{"formula": "perovskite CaTiO3 with 2 K for Ca and 1 O vacancy per 8 formula units", "case": "most stable configuration found, stress-free, Pm symmetry, pseudocubic setting (a ≤ b ≤ c)", "xc": "r2SCAN+rVV10", "remark": "not checked against measurements; the perovskite cell's tilts and polarity may come from its cation order", "mean interoctahedral B–X–B bond angle [°]": 160.0}
{"formula": "dissociation of adsorbed HCOOH to adsorbed CHOH and O on Mo(110) with 2.3 preadsorbed acetylacetonate ligands per nm²", "case": "1.75 nm² cell, acac: acetylacetonate", "xc": "harmonic transition-state theory on r2SCAN+rVV10//rev-vdW-DF2", "remark": "the same calculation in rev-vdW-DF2 missed its lab check on clean surfaces' barriers; the layer has a lower arrangement that the search missed; any barrier to entering the layer is left out", "log10(reaction probability per collision from the gas) at 300 °C, site blocking by the layer ignored": 0.0}
{"formula": "gaseous BMe2(NMe2)", "case": "name: (dimethylamino)dimethylborane", "xc": "binary-encounter-Bethe (BEB) theory on G0W0 levels//ωB97X-D3(BJ)", "remark": "not checked against measurements", "k_ion (Maxwellian electrons, kBT = 2 eV) [m³/s]": 3.4e-16, "k_ion (Maxwellian electrons, kBT = 3 eV) [m³/s]": 2.9e-15, "k_ion (Maxwellian electrons, kBT = 5 eV) [m³/s]": 2.1e-14, "k_ion (Maxwellian electrons, kBT = 10 eV) [m³/s]": 1.1e-13}
{"formula": "SiC", "sg": "P63mc", "case": "interstitial He at the C core of the basal 30° Shockley partial, 4H polytype, Burgers vector 1/3⟨1-100⟩, line along ⟨11-20⟩, glide plane (0001), core structure: glide set, with its core atoms paired along the line, one defect per 12.3 Å of line", "xc": "r²SCAN", "dNN(He) at the dislocation core, q = 0 [angstrom]": 2.12, "Löwdin charge on He at the dislocation core in charge state 0 [e]": 0.09, "separation between the most favourable binding site and the centre of the dislocation core in charge state 0 [angstrom]": 0.1, "Voronoi excess volume, before segregation, of its most favourable core site at charge 0 [%]": 3.5}